{"compound": "vapor-phase conversion of ZrCl₄ and In(CH₃)₃ into Zr(CH₃)Cl₃ and In(CH₃)₂Cl by exchange of ligands", "method": "ωB97X-D3(BJ)", "Zr-Cl distance (reacting bond in the first reactant) [Å]": 2.31, "Zr-Cl Mayer bond order (reacting bond in the first reactant)": 1.12, "Hirshfeld charge on the Zr in the first reactant [e]": 0.63, "In-C distance (reacting bond in the second reactant) [Å]": 2.15, "In-C Mayer bond order (reacting bond in the second reactant)": 1.03, "Hirshfeld charge on the In in the second reactant [e]": 0.60}